Simulation summary

Crystal & System & Method & Remark & Result \\
\hline
thermal ALD of CuAl2 on Al/Cu-terminated θ-CuAl2(101) from Cu(hfac)(vtms), then Al(CH3)3, then H2 & doses: 10 Pa for 2 s then 100 Pa for 10 s then 100 Pa for 10 s, with 5 s purges, hfac: hexafluoroacetylacetonate, vtms: vinyltrimethylsilane, SiC5H12 & a mean-field microkinetic model on optB88-vdW//rev-vdW-DF2 (worse than guessing on published processes) & this model missed its lab check; the precursor already loosens a ligand as it lands; the model has no sink for the precursor's carbon, so any that stays limits growth; saturation is unsure, as dense layers rebuild the surface; no growth of CuAl2, with solid AlF3 favoured; that may be false, as this functional puts deposition too far uphill & net GPC (Al, 100 °C) 0.00 atoms/nm²; net GPC (Cu, 100 °C) 0.00 atoms/nm² \\
thermal atomic layer deposition of RuAl from RuH2(PF3)4 followed by Al(C2H5)3 on the mixed Al/Ru-terminated RuAl(110) surface & doses: 10 Pa for 2 s then 100 Pa for 10 s, with 5 s purges & a mean-field microkinetic model on RPBE//rev-vdW-DF2 (worse than guessing on published processes) & this model missed its lab check; growth from the precursor alone may be false; no growth of RuAl, with solid C favoured; that may be false, as this functional puts deposition too far uphill & net GPC (Al, 100 °C) 0.00 atoms/nm²; net GPC (Ru, 100 °C) 0.00 atoms/nm²; net GPC (Al, 200 °C) 0.00 atoms/nm²; net GPC (Ru, 200 °C) 0.00 atoms/nm²; net GPC (Al, 300 °C) 0.0098 atoms/nm²; net GPC (Ru, 300 °C) 0.00 atoms/nm² \\
thermal ALD of ZrAl3 on Al-terminated D023-ZrAl3(110) from Zr(N(CH3)2)4, then Al(C2H5)3 & doses: 10 Pa for 2 s then 100 Pa for 10 s, with 5 s purges & a mean-field microkinetic model on rev-vdW-DF2 (worse than guessing on published processes) & this model missed its lab check; growth from the precursor alone may be false; the model has no sink for the precursor's carbon, so any that stays limits growth; saturation is unsure, as dense layers rebuild the surface; unlimited, CVD-like growth from an endless supply of gas, with solid ZrC favoured; the amount may depend on the film's assumed reach; the co-reactant alone keeps depositing its own metal; the precursor alone deposits more if its residues can form a compound & net GPC (Al, 400 °C) 1000 atoms/nm²; net GPC (Zr, 400 °C) 200 atoms/nm² \\
thermal ALD of CuAl on Al/Cu-terminated η2-CuAl(001) (axes b < c < a) from [CuCl]3, then Al(C2H5)3 & doses: 10 Pa for 2 s then 100 Pa for 10 s, with 5 s purges & a mean-field microkinetic model on rev-vdW-DF2 (worse than guessing on published processes) & this model missed its lab check; growth may be false or begin too cold, as the functionals may put it too far downhill; growth from the precursor alone may be false; saturation is unsure, as dense layers rebuild the surface; self-limited growth, off the film's composition & net GPC (Al, 100 °C) 0.00 atoms/nm²; net GPC (Cu, 100 °C) 2.4 atoms/nm² \\
thermal ALD of NiAl on Al-terminated NiAl(100) from Ni(CH2CHCH2)2, then AlCl3, then H2 & doses: 10 Pa for 2 s then 100 Pa for 10 s then 100 Pa for 10 s, with 5 s purges & a mean-field microkinetic model on rev-vdW-DF2 (worse than guessing on published processes) & this model missed its lab check; growth from the precursor alone may be false; the model has no sink for the precursor's carbon, so any that stays limits growth; no growth of NiAl, with solid C favoured; that may be false, as this functional puts deposition too far uphill & net GPC (Al, 100 °C) 0.00 atoms/nm²; net GPC (Ni, 100 °C) 0.00 atoms/nm²; net GPC (Al, 200 °C) 0.00 atoms/nm²; net GPC (Ni, 200 °C) 0.00 atoms/nm²; net GPC (Al, 300 °C) 0.00 atoms/nm²; net GPC (Ni, 300 °C) 0.00 atoms/nm² \\
thermal ALD of Ni2Al3 on Al-terminated Ni2Al3(10-11) from Ni(dmap)2, then Al(CH3CH(CH2)CH3)3 & doses: 10 Pa for 2 s then 100 Pa for 10 s, with 5 s purges, dmap: 1-dimethylamino-2-propoxide & a mean-field microkinetic model on r2SCAN+rVV10//rev-vdW-DF2 (worse than guessing on published processes) & this model missed its lab check; growth from the precursor alone may be false; the precursor already loosens a ligand as it lands; the model has no sink for the precursor's carbon, so any that stays limits growth; saturation is unsure, as dense layers rebuild the surface; no growth of Ni2Al3, with solid Al2O3 favoured; that may be false, as this functional puts deposition too far uphill; the co-reactant alone keeps depositing its own metal; a gap in growth may be false, as a full layer can jam in the model & net GPC (Al, 100 °C) 0.00 atoms/nm²; net GPC (Ni, 100 °C) 0.00 atoms/nm² \\